{"compound": "bare amorphous HfO2", "system": "reaction Ru(EtCp)2 → Ru(EtCp)* + EtCp* (Ru(EtCp)2 = bis(ethylcyclopentadienyl)ruthenium), 1.19 nm² cell", "method": "r²SCAN+rVV10", "remark": "this method missed its lab check on barriers; a lower path may exist; one patch of a glass that a learned potential made", "ETS − E(separated reactants) [eV]": 0.92}
{"compound": "clean Cu(111)", "system": "reaction CoCp(CO)2 → Co(C5H5)(CO)* + CO* (CoCp(CO)2 = dicarbonyl(cyclopentadienyl)cobalt) at a full inhibitor layer of acetic acid (bound by AcOH → C2H3O2* + ½ H2; 6.7 per nm²), less one molecule per cell,, at a gas pressure of 10 Pa, in a 1.48 nm² simulation cell", "method": "transition-state theory on r²SCAN+rVV10", "remark": "not checked against measurements; the inhibitors move aside, over an unknown barrier; the product can fall back, so it assumes a further step that takes 1 s; with estimated vibrations", "log10(r_net / s⁻¹) per site at 150 °C, competing reactions neglected": -22.5, "log10(r_net / s⁻¹) per site at 250 °C, competing reactions neglected": -20.8, "log10(r_net / s⁻¹) per site at 350 °C, competing reactions neglected": -19.5}
{"compound": "bare Ru(0001)", "system": "reaction [C8H17S]* + Hf(NMe2)4 → NMe2* + [C8H17S]Hf(NMe2)3 (Hf(NMe2)4 = tetrakis(dimethylamido)hafnium) at a full inhibitor layer of 1-octanethiol (bound by OctSH → C8H17S* + ½ H2; 5.7 per nm²), less one molecule per cell,, 1.57 nm² cell", "method": "optB88-vdW//r²SCAN+rVV10", "remark": "not checked against measurements; from a constrained structure, not a true saddle; the reference layer relaxed to a lower form", "ETS − E(separated reactants) [eV]": 4.13, "ETS − EIS, with the adsorbed state as initial state (IS) [eV]": 4.97}
{"compound": "a-MoO3 with 4.1 OH/nm² (Mo native oxide model)", "system": "tricarbonyl(trimethylenemethane)ruthenium adsorbed on a full inhibitor layer of bis(dimethylamino)dimethylsilane (bound by SiMe2(NMe2)2 + H* → SiC4H12N* + C2H7N; 2.0 per nm²), at a gas pressure of 10 Pa, in a 1.46 nm² simulation cell", "method": "transition-state theory on HSE06-D3(BJ)//r²SCAN+rVV10", "remark": "not checked against measurements; one patch of a glass that a learned potential made; with estimated vibrations", "log10(θ) at adsorption-desorption equilibrium for the intact molecule, 250 °C, reactions ignored": -9.3}
{"compound": "clean W(110)", "system": "reaction [C3H5O]* + HfCl4 → Cl* + [C3H5O]HfCl3 at a full inhibitor layer of acetone (bound by acetone → C3H5O* + ½ H2; 4.7 per nm²), at a gas pressure of 10 Pa, in a 1.48 nm² simulation cell", "method": "transition-state theory on r²SCAN+rVV10", "remark": "not checked against measurements; from a constrained structure, not a true saddle; the top may be a constrained point on the way into the layer; with estimated vibrations", "Arrhenius activation energy referenced to the adsorbed state at 250 °C [eV]": 0.01, "log10 of the attempt frequency for reaction from the adsorbed state in s⁻¹ at 250 °C": 11.3, "log10(k/s⁻¹) from the adsorbed state at 250 °C": 11.2, "log10 of the reaction probability at 250 °C": -1.9}
{"compound": "clean Mo(110) vs. GaN(0001) with 75% of the top-layer Ga atoms capped by OH and the other 25% by H2O", "system": "initial uptake of MoCl5 with no inhibitor, precursor pressure of 10 Pa", "method": "transition-state theory on rev-vdW-DF2//r²SCAN+rVV10 (no better than guessing on published processes)", "remark": "this method missed its lab check on sticking probabilities; first steps on ideal surfaces, not a film's selectivity; the slab has a lower form; this approach missed its lab check on selectivity; uptake on GaN is rough; uptake on Mo(110) may be too high", "log10[uptake rate on Mo(110) / uptake rate on GaN] at 400 °C": 3.2, "log10[uptake rate on Mo(110) / uptake rate on GaN] at 550 °C": 3.9}
{"compound": "clean TiN(100)", "system": "reaction Ru(cymene)(chd) → Ru(cymene)* + chd* (Ru(cymene)(chd) = (1,3-cyclohexadiene)(p-cymene)ruthenium) at a full inhibitor layer of butanethiol (bound by BuSH → C4H9S* + ½ H2; 5.6 per nm²), at a gas pressure of 10 Pa, in a 1.78 nm² simulation cell", "method": "transition-state theory on optB88-vdW//r²SCAN+rVV10", "remark": "not checked against measurements; a structure isn't fully relaxed; a surface atom is drawn up, over an unknown barrier; from a constrained structure, not a true saddle; its electronic state is in doubt; the final products' energy is unknown; the inhibitors move aside, over an unknown barrier; the reference layer relaxed to a lower form; the top may be a constrained point on the way into the layer; with estimated vibrations", "log10(r_net / s⁻¹) per site at 150 °C, competing reactions neglected": -100.7, "log10(r_net / s⁻¹) per site at 250 °C, competing reactions neglected": -81.9, "log10(r_net / s⁻¹) per site at 350 °C, competing reactions neglected": -69.2}
{"compound": "Si(100)-2×1:Cl, with a single Cl on every dimer atom", "system": "reaction Hf(MeCp)2Me(OMe) → HfC13H17O(Cl)* + CH3* (in which the surface's Si-Cl bond parts, with what it took from the surface in brackets; Hf(MeCp)2Me(OMe) = methoxo(methyl)bis(methylcyclopentadienyl)hafnium), at a gas pressure of 10 Pa, in a 1.18 nm² simulation cell", "method": "transition-state theory on optB88-vdW//r²SCAN+rVV10", "remark": "r2SCAN+rVV10 missed its lab check on sticking probabilities; a product has no bond to the surface, and might desorb; with estimated vibrations", "log10(r_net / s⁻¹) per site at 150 °C, competing reactions neglected": -14.2, "log10(r_net / s⁻¹) per site at 250 °C, competing reactions neglected": -12.0, "log10(r_net / s⁻¹) per site at 350 °C, competing reactions neglected": -10.5, "log10(r_net / s⁻¹) per site at 450 °C, competing reactions neglected": -9.4}
{"compound": "alpha-cristobalite SiO2(101) with 4.9 surface OCH3 sites/nm²", "system": "reaction OMe* + MoOCl4 → MoOCl4(OMe)* (bound by one of its O in the place of that OMe), 1.63 nm² periodic slab model", "method": "r²SCAN+rVV10", "remark": "not checked against measurements", "energy change of reaction from isolated reactants to adsorbed products [eV]": -0.52}
{"compound": "a-Al2O3 with an OH site density of 7.2 sites/nm²", "system": "reaction GaCl3 → GaCl2* + Cl* at a full inhibitor layer of aniline (bound by aniline + OH* → C6H6N* + H2O; 4.5 per nm²), less one molecule per cell,, 1.11 nm² periodic slab model", "method": "HSE06-D3(BJ)//r²SCAN+rVV10", "remark": "not checked against measurements; one patch of a glass that a learned potential made; the slab has a lower form", "energy change of reaction from isolated reactants to adsorbed products [eV]": -1.62}
{"compound": "a-Si3N4 surface bearing 4.3 NH2 groups and 4.3 NH groups per nm²", "system": "reaction N-H* + MoCp2H2 → N-MoH2(C5H5)* + CpH (MoCp2H2 = bis(cyclopentadienyl)dihydridomolybdenum) at a full inhibitor layer of acetic acid (bound by AcOH + NH2* → C2H3O2* + NH3; 4.3 per nm²), less one molecule per cell,, at a gas pressure of 10 Pa, in a 1.16 nm² simulation cell", "method": "transition-state theory on ωB97M-V//r²SCAN+rVV10", "remark": "not checked against measurements; its edge-sharing tetrahedra may be unusually reactive; one patch of a glass that a learned potential made; the slab has a lower form; with estimated vibrations", "log10(k/s⁻¹) from the adsorbed state at 250 °C": -25.6}
{"compound": "wurtzite CoO(0001) with 5.7 bridging OH per nm² (a model of native cobalt oxide)", "system": "reaction Ru(acac)2(CO)2 → Ru(acac)(CO)2* + acac* (Ru(acac)2(CO)2 = bis(acetylacetonato)dicarbonylruthenium), 1.40 nm² periodic slab model", "method": "r²SCAN+rVV10", "remark": "this method missed its lab check on barriers; a lower path may exist", "ETS − E(separated reactants) [eV]": 0.06}